Relaxed structures from a DFT study of Ta on Si's site at the perfect screw dislocation in SiC (F-43m)

They can include metastable forms and reference structures, such as a clean host or a free molecule. Learned potentials proposed many of the starting structures, and made any amorphous part.

The defect in the dipole's cell (C288Si287Ta, charge +1), relaxed in r2SCAN:
576
Lattice="16.3671 -15.1168 1.5399 15.8743 15.1168 -1.5401 0 0 12.3218" pbc="T T T"
Si 23.151 7.879 -0.741
C 10.641 7.189 -0.573
C 21.36 7.277 -0.588
Si 10.643 5.303 -0.521
Si 12.424 7.825 -0.467
Si 19.551 10.426 -0.457
C 14.237 4.707 -0.385
C 19.583 4.76 -0.44
Si 16.01 5.356 -0.379
C 16.001 7.243 -0.412
Si 17.779 7.891 -0.439
C 12.421 9.712 -0.439
C 17.771 9.779 -0.397
Si 14.196 10.361 -0.366
Si 14.263 2.82 -0.275
C 14.175 12.249 -0.253
Si 15.939 12.908 -0.22
C 10.924 -0.391 0.049
Si 31.345 0.305 0.024
C 15.881 14.795 -0.022
Si 4.423 0.369 0.071
C 19.772 -2.811 0.307
Si 10.878 -2.278 0.297
C 4.373 2.249 0.301
Si 21.546 -2.172 0.366
Si 27.71 2.828 0.359
C 9.129 -2.987 0.526
C 25.89 2.274 0.517
Si 6.148 2.868 0.505
Si 9.095 -4.813 0.606
C 6.143 4.755 0.583
C 23.401 -5.345 0.66
Si 24.057 5.369 0.717
C 24.064 7.246 0.749
C 7.284 -5.357 0.846
Si 7.938 5.338 0.814
C 7.943 7.229 0.767
Si 25.185 -4.742 0.892
C 22.261 4.787 0.923
Si 9.736 7.828 0.92
C 25.163 -2.785 0.958
Si 22.248 2.929 0.993
Si 20.463 7.91 0.99
C 20.46 9.8 1.038
Si 5.423 -2.135 1.148
C 8.271 -0.46 1.123
C 9.805 2.144 1.074
C 11.553 4.683 1.063
Si 13.332 5.324 1.13
Si 18.684 5.384 1.109
C 13.323 7.211 1.091
C 18.68 7.271 1.084
Si 15.101 7.858 1.129
Si 11.521 10.337 1.085
C 3.65 -2.799 1.204
Si 26.964 -2.266 1.205
C 20.493 2.252 1.209
Si 11.576 2.794 1.175
C 16.91 4.736 1.17
C 15.091 9.746 1.166
Si 16.867 10.396 1.17
C 15.166 2.193 1.302
Si 16.93 2.85 1.277
C 16.838 12.283 1.285
C 26.898 -0.381 1.546
C 18.759 -0.292 1.532
Si 9.948 0.267 1.462
Si 15.226 0.308 1.507
Si 20.49 0.366 1.451
C 13.475 -0.35 1.555
C 5.318 -0.256 1.579
Si 1.755 0.339 1.553
Si 28.69 0.295 1.573
Si 13.52 -2.234 1.747
C 15.409 -12.924 1.759
Si 17.179 -12.266 1.778
C 17.086 -2.832 1.766
Si 18.85 -2.177 1.78
C 28.608 2.174 1.832
Si 3.476 2.875 1.844
C 17.155 -10.38 1.883
Si 13.587 -9.778 1.925
Si 18.932 -9.734 1.942
Si 15.35 -7.252 1.922
C 15.338 -5.367 1.884
Si 17.113 -4.719 1.881
C 11.756 -2.885 1.853
C 11.802 -10.411 1.995
C 13.571 -7.896 1.96
C 18.926 -7.846 1.967
C 20.708 -5.318 2.013
Si 11.766 -4.768 1.961
C 22.51 -2.794 2.044
Si 8.181 -2.246 2.013
Si 9.985 -7.275 2.13
Si 20.709 -7.21 2.063
C 9.986 -5.4 2.126
Si 22.499 -4.7 2.142
Si 6.998 0.445 2.108
C 7.053 2.309 2.098
Si 24.973 2.869 2.152
C 24.971 4.737 2.198
Si 23.154 7.89 2.344
Si 6.377 -4.691 2.449
C 8.859 4.697 2.426
C 26.105 -5.401 2.453
C 6.385 -2.791 2.543
Si 23.127 0.458 2.528
C 23.175 2.309 2.483
Si 8.86 2.804 2.494
Si 21.36 5.4 2.505
C 10.637 7.206 2.506
C 21.363 7.281 2.497
Si 24.302 -2.246 2.567
C 19.583 4.762 2.642
Si 10.645 5.314 2.558
Si 12.422 7.833 2.612
Si 17.778 7.889 2.641
C 12.414 9.721 2.64
Si 19.549 10.421 2.623
C 27.881 -2.89 2.732
Si 19.591 2.88 2.747
C 14.233 4.701 2.695
Si 16.008 5.353 2.701
C 16 7.24 2.668
C 17.77 9.775 2.683
Si 14.191 10.366 2.714
Si 2.73 -2.175 2.81
Si 29.648 -2.237 2.843
C 12.482 2.16 2.779
C 17.83 2.226 2.837
Si 14.255 2.814 2.806
C 14.167 12.255 2.828
Si 15.935 12.911 2.863
C 21.452 -0.254 3.008
Si 12.535 0.279 3.044
Si 17.871 0.34 3.036
C 10.732 -0.374 3.134
C 2.631 -0.293 3.061
C 16.128 -0.321 3.074
C 29.609 -0.348 3.052
Si 31.36 0.31 3.091
Si 4.367 0.36 3.144
C 15.873 14.797 3.065
Si 26.073 0.29 3.177
C 18.076 -12.891 3.295
Si 14.513 -12.292 3.336
C 14.422 -2.864 3.303
Si 16.183 -2.206 3.27
C 14.481 -10.406 3.44
Si 16.26 -9.758 3.433
C 18.018 -5.337 3.447
Si 14.441 -4.747 3.416
C 19.774 -2.798 3.385
Si 10.835 -2.249 3.378
Si 21.545 -2.143 3.443
C 4.371 2.25 3.382
Si 27.701 2.81 3.439
C 19.828 -10.358 3.49
C 16.248 -7.871 3.463
Si 12.674 -7.275 3.519
Si 18.028 -7.226 3.491
C 12.668 -5.395 3.487
Si 19.798 -4.693 3.508
C 24.402 -0.457 3.477
C 25.924 2.163 3.547
Si 10.894 -9.785 3.587
Si 21.609 -9.728 3.628
C 10.891 -7.911 3.625
C 21.608 -7.846 3.635
C 9.046 -2.816 3.603
Si 6.137 2.922 3.596
C 23.406 -5.364 3.742
Si 9.065 -4.736 3.684
C 6.139 4.782 3.67
Si 23.4 -7.251 3.793
Si 24.053 5.365 3.798
C 24.06 7.245 3.831
C 7.279 -5.338 3.929
Si 7.941 5.342 3.896
C 7.944 7.229 3.85
Si 25.216 -4.82 3.977
C 25.25 -2.988 4.047
C 22.264 4.761 4.009
Si 9.737 7.824 4.019
Si 22.257 2.878 4.088
C 11.546 4.673 4.143
Si 20.458 7.908 4.072
C 20.453 9.792 4.12
Si 5.424 -2.156 4.226
C 9.785 2.117 4.176
Si 13.329 5.319 4.209
Si 18.682 5.384 4.191
C 13.322 7.208 4.168
C 18.678 7.268 4.165
Si 15.101 7.857 4.208
C 15.092 9.746 4.244
Si 11.519 10.333 4.176
Si 16.868 10.397 4.249
C 3.65 -2.809 4.283
Si 27 -2.28 4.288
C 20.492 2.249 4.289
Si 11.566 2.779 4.263
C 16.908 4.736 4.251
C 15.164 2.193 4.38
Si 16.928 2.85 4.356
C 16.841 12.285 4.364
Si 20.536 0.37 4.517
C 13.472 -0.353 4.603
C 27.05 -0.388 4.564
C 5.259 -0.29 4.637
C 18.779 -0.286 4.603
Si 1.755 0.339 4.646
Si 15.221 0.306 4.569
Si 28.747 0.283 4.644
Si 6.979 0.417 4.624
Si 9.902 0.242 4.721
C 15.414 -12.921 4.837
C 17.087 -2.83 4.848
Si 13.515 -2.238 4.815
Si 17.182 -12.266 4.857
C 11.751 -2.892 4.911
Si 18.852 -2.171 4.86
C 28.621 2.166 4.906
Si 3.475 2.875 4.928
C 17.156 -10.38 4.963
Si 13.582 -9.782 5.008
Si 18.933 -9.736 5.023
C 13.57 -7.898 5.043
C 18.925 -7.85 5.047
Si 15.35 -7.253 5.004
C 15.339 -5.367 4.966
Si 11.763 -4.773 5.03
Si 17.114 -4.718 4.962
C 11.8 -10.424 5.079
Si 20.707 -7.218 5.141
C 20.7 -5.33 5.091
C 22.489 -2.826 5.1
C 24.384 -0.472 5.147
Si 9.982 -7.278 5.194
C 9.982 -5.402 5.176
Si 22.487 -4.717 5.212
C 7.042 2.24 5.156
Si 24.955 2.812 5.208
Si 8.175 -2.298 5.271
C 24.967 4.702 5.262
Si 23.151 7.88 5.425
Si 6.366 -4.705 5.54
Si 24.294 -2.308 5.468
C 8.849 4.688 5.506
C 26.105 -5.412 5.566
C 6.367 -2.819 5.646
C 8.264 -0.469 5.61
C 23.159 2.247 5.59
Si 8.839 2.795 5.572
Si 10.643 5.301 5.639
Si 21.357 5.4 5.577
C 10.641 7.184 5.587
C 21.359 7.278 5.574
C 19.581 4.76 5.722
C 16.001 7.243 5.749
Si 12.423 7.823 5.692
Si 17.779 7.891 5.722
C 12.421 9.707 5.718
Si 19.551 10.426 5.704
C 27.876 -2.899 5.831
Si 19.59 2.876 5.825
C 14.236 4.706 5.776
Si 16.01 5.356 5.782
C 17.77 9.779 5.764
Si 14.194 10.36 5.794
Si 2.735 -2.17 5.89
Si 29.64 -2.242 5.935
C 12.5 2.163 5.861
C 17.827 2.224 5.917
Si 14.263 2.82 5.886
C 14.174 12.248 5.907
Si 15.938 12.907 5.942
Si 26.021 0.244 6.041
C 2.661 -0.287 6.147
C 21.37 -0.297 6.102
Si 12.618 0.279 6.122
Si 17.866 0.338 6.106
Si 23.084 0.423 6.111
C 15.88 14.794 6.141
C 10.924 -0.391 6.21
C 29.599 -0.356 6.155
C 16.113 -0.321 6.151
Si 31.348 0.306 6.186
Si 4.423 0.369 6.233
Si 16.175 -2.206 6.348
C 18.075 -12.891 6.378
Si 14.514 -12.292 6.415
C 14.41 -2.861 6.382
C 14.483 -10.408 6.52
Si 16.259 -9.759 6.513
C 16.247 -7.874 6.543
C 18.015 -5.343 6.528
Si 14.435 -4.747 6.496
C 19.767 -2.814 6.465
Si 10.878 -2.278 6.459
Si 21.536 -2.165 6.515
C 4.373 2.248 6.462
Si 27.686 2.785 6.502
C 19.828 -10.357 6.572
Si 12.667 -7.277 6.599
Si 18.025 -7.229 6.571
C 12.658 -5.392 6.567
Si 19.793 -4.703 6.587
C 25.901 2.116 6.6
Si 10.886 -9.796 6.663
Si 21.607 -9.723 6.719
C 10.881 -7.908 6.705
C 21.607 -7.841 6.72
C 9.128 -2.987 6.688
Si 6.147 2.866 6.666
C 6.142 4.752 6.744
C 23.4 -5.353 6.82
Si 9.094 -4.813 6.768
Si 23.401 -7.246 6.874
Si 24.061 5.35 6.871
C 7.941 7.223 6.928
C 24.064 7.235 6.911
C 7.283 -5.356 7.011
Si 7.937 5.334 6.974
Si 25.186 -4.759 7.056
C 25.171 -2.836 7.121
C 22.259 4.787 7.085
Si 9.736 7.818 7.082
C 9.805 2.144 7.235
Si 22.253 2.929 7.154
C 11.552 4.682 7.225
C 18.68 7.27 7.245
Si 20.461 7.91 7.151
C 20.46 9.8 7.199
Si 11.52 10.324 7.241
Si 5.422 -2.135 7.309
C 8.271 -0.46 7.284
Si 11.576 2.794 7.337
C 16.909 4.736 7.332
Si 13.331 5.323 7.291
Si 18.683 5.384 7.271
C 13.322 7.21 7.252
Si 15.1 7.858 7.29
C 15.09 9.745 7.327
Si 16.866 10.395 7.331
C 3.65 -2.799 7.366
Si 26.959 -2.266 7.36
C 20.493 2.248 7.369
Si 16.929 2.849 7.439
C 16.837 12.282 7.447
C 15.165 2.193 7.464
C 26.864 -0.384 7.606
Si 9.948 0.267 7.624
Si 20.476 0.356 7.599
C 13.475 -0.351 7.717
C 5.317 -0.256 7.741
C 18.747 -0.296 7.689
Si 1.753 0.338 7.716
Si 15.226 0.307 7.669
Si 28.662 0.277 7.708
C 15.41 -12.923 7.919
Si 17.178 -12.267 7.939
C 17.081 -2.836 7.925
Si 13.519 -2.236 7.908
Si 18.844 -2.18 7.938
C 17.154 -10.381 8.044
C 15.335 -5.372 8.044
Si 17.109 -4.723 8.041
C 11.756 -2.888 8.015
C 28.597 2.159 7.986
Si 3.474 2.873 8.005
Si 13.576 -9.792 8.084
Si 18.93 -9.736 8.104
C 13.566 -7.906 8.121
C 18.924 -7.85 8.128
Si 15.346 -7.258 8.083
Si 11.765 -4.771 8.122
C 11.791 -10.441 8.154
Si 20.706 -7.215 8.223
C 20.701 -5.325 8.173
C 22.496 -2.808 8.193
Si 8.181 -2.246 8.174
Si 9.984 -7.282 8.291
C 9.986 -5.405 8.288
Si 22.49 -4.71 8.296
Si 6.998 0.445 8.27
C 7.053 2.308 8.259
Si 24.972 2.799 8.286
C 24.98 4.691 8.341
Si 23.154 7.887 8.5
C 26.105 -5.42 8.616
Si 6.376 -4.69 8.611
Si 23.094 0.443 8.578
C 8.858 4.695 8.588
C 6.385 -2.79 8.705
Si 24.287 -2.282 8.683
C 23.171 2.304 8.652
Si 8.859 2.803 8.655
Si 10.645 5.312 8.72
Si 21.359 5.4 8.664
C 10.636 7.203 8.67
C 21.362 7.28 8.657
C 19.583 4.761 8.803
C 16 7.24 8.83
Si 12.421 7.83 8.774
Si 17.778 7.888 8.802
C 12.413 9.717 8.801
C 17.769 9.775 8.844
Si 19.549 10.421 8.784
C 27.878 -2.911 8.881
C 12.482 2.159 8.94
Si 19.594 2.877 8.906
C 14.232 4.701 8.857
Si 16.008 5.353 8.863
Si 14.19 10.363 8.875
Si 2.729 -2.176 8.972
Si 29.64 -2.246 9.002
C 17.832 2.225 8.999
Si 14.255 2.813 8.967
C 14.163 12.253 8.989
Si 15.932 12.909 9.023
C 29.59 -0.355 9.201
C 2.629 -0.294 9.223
C 16.13 -0.322 9.238
C 21.436 -0.263 9.163
Si 26.054 0.232 9.249
Si 12.535 0.279 9.206
Si 17.873 0.339 9.199
Si 31.348 0.305 9.249
C 15.865 14.796 9.225
C 10.733 -0.375 9.295
Si 4.366 0.359 9.306
Si 16.182 -2.208 9.431
C 18.074 -12.893 9.457
Si 14.501 -12.301 9.493
C 14.421 -2.866 9.464
C 19.766 -2.805 9.543
Si 10.835 -2.25 9.539
C 24.371 -0.501 9.494
C 4.371 2.249 9.543
C 14.475 -10.414 9.6
Si 16.254 -9.763 9.593
C 16.244 -7.876 9.624
C 12.666 -5.4 9.648
C 18.013 -5.341 9.608
Si 14.439 -4.751 9.577
Si 21.534 -2.148 9.59
Si 27.694 2.792 9.592
C 19.826 -10.36 9.651
Si 10.893 -9.805 9.74
Si 12.67 -7.283 9.679
Si 18.023 -7.23 9.651
Si 19.792 -4.699 9.667
C 25.919 2.115 9.722
Si 21.606 -9.732 9.789
C 10.889 -7.925 9.785
C 21.604 -7.851 9.796
Si 9.065 -4.738 9.844
C 9.046 -2.817 9.764
Si 6.136 2.922 9.757
C 6.138 4.782 9.831
C 23.398 -5.374 9.901
Si 24.054 5.357 9.94
Si 23.396 -7.258 9.952
C 7.943 7.23 10.012
C 24.062 7.238 9.984
C 7.279 -5.34 10.089
Si 25.208 -4.837 10.131
Si 7.941 5.342 10.057
C 25.235 -3.008 10.188
Si 22.262 2.879 10.233
C 22.264 4.761 10.168
Si 9.736 7.824 10.182
Si 20.458 7.908 10.232
C 9.785 2.117 10.337
C 11.546 4.673 10.305
C 13.321 7.208 10.331
C 18.678 7.268 10.326
C 20.453 9.792 10.281
Si 11.519 10.327 10.339
C 3.649 -2.81 10.444
Si 26.993 -2.332 10.427
Si 5.423 -2.156 10.387
C 20.497 2.249 10.45
Si 11.566 2.779 10.424
C 16.909 4.735 10.412
Si 13.329 5.319 10.371
Si 18.682 5.383 10.351
Si 15.101 7.857 10.369
C 15.091 9.746 10.405
Si 16.868 10.397 10.41
C 15.165 2.193 10.541
Si 16.929 2.849 10.517
C 16.841 12.285 10.524
C 27.042 -0.458 10.656
Si 15.223 0.306 10.732
Si 20.544 0.37 10.671
C 13.474 -0.354 10.765
C 5.259 -0.29 10.798
C 18.788 -0.288 10.771
Si 1.751 0.338 10.806
Si 28.738 0.268 10.797
Si 6.98 0.418 10.785
Si 9.902 0.242 10.881
C 15.404 -12.926 10.997
Si 17.176 -12.269 11.018
C 17.088 -2.831 11.01
Si 13.516 -2.238 10.976
Si 18.854 -2.174 11.022
C 17.152 -10.384 11.123
C 15.337 -5.369 11.127
Si 17.113 -4.72 11.123
C 11.752 -2.893 11.071
C 24.272 -0.524 11.103
C 28.604 2.155 11.074
Si 3.474 2.874 11.088
C 11.795 -10.437 11.239
Si 13.578 -9.789 11.167
Si 18.929 -9.739 11.183
C 13.567 -7.903 11.204
C 18.921 -7.854 11.208
Si 15.347 -7.256 11.165
Si 11.763 -4.774 11.19
Si 20.702 -7.224 11.301
C 9.983 -5.404 11.336
C 20.692 -5.339 11.251
C 22.465 -2.849 11.26
C 7.042 2.24 11.317
Si 9.983 -7.281 11.35
Si 22.476 -4.731 11.371
Si 8.175 -2.298 11.431
Si 24.94 2.856 11.374
C 24.969 4.726 11.418
Si 24.259 -2.327 11.585
C 26.102 -5.408 11.728
Si 6.366 -4.705 11.699
C 23.159 2.258 11.748
Si 8.84 2.796 11.733
C 8.85 4.689 11.667
Si 21.358 5.4 11.736
C 6.367 -2.819 11.807
C 8.264 -0.469 11.77
C 27.871 -2.904 11.993
C 12.5 2.163 12.021
Si 19.592 2.877 11.985
Si 2.735 -2.17 12.05
Si 29.638 -2.247 12.096
C 17.83 2.225 12.078
Ta 25.903 0.294 12.219
Si 23.1 0.421 12.186
C 29.586 -0.356 12.317
C 2.66 -0.286 12.306
C 16.117 -0.32 12.314
C 21.393 -0.294 12.289
Si 12.618 0.279 12.283
Si 17.872 0.339 12.27
C 18.072 -12.892 12.538
C 14.413 -2.859 12.544
Si 16.178 -2.205 12.51
Si 14.51 -12.297 12.577
C 14.479 -10.412 12.681
C 19.828 -10.357 12.733
Si 16.258 -9.761 12.673
C 16.246 -7.875 12.705
Si 18.025 -7.23 12.732
C 12.659 -5.39 12.728
C 18.016 -5.342 12.69
Si 14.436 -4.745 12.657
Si 19.794 -4.702 12.748
Si 10.894 -9.786 12.819
Si 12.669 -7.273 12.759
Si 21.608 -9.721 12.88
C 10.882 -7.903 12.865
C 21.608 -7.838 12.881
Si 23.403 -7.242 13.036
